{"formula": "2H-WSe2", "case": "Cl_Se-H_i associate, 2H polytype, at the measured lattice, charge 0, Cs symmetry", "xc": "RPBE", "hydrogen–tungsten bond distance in the defect center [Å]": 1.631, "chlorine–hydrogen bond distance in the defect center [Å]": 1.908}